DFT results

hexagonal La2O3 (P-3m1, No. 164), substitutional Ge impurity at the La site adjacent to a vacant La site, charge -1, spin 1/2, about C1 symmetry, nucleus: La with 7 O at 2.28 to 2.88 Å, 2.88 Å from the atom with the most spin; r²SCAN on HSE06 geometries (remark: this charge is never the stable one; the isotropic part lacks core polarization); isotropic ¹³⁹La hyperfine coupling a: -14.7 MHz; axial ¹³⁹La hyperfine coupling b (A∥ = a + 2b): 0.41 MHz